Calculated properties

[PBEsol] Zr2NiSi [Pmma]: volume per atom = 17 A^3/atom
[HSE06] ordered Hg0.5Zn0.5Se [Cm, no. 8], uniaxial strain ε = -1.5% along [11-20]: volume per atom = 26 A^3/atom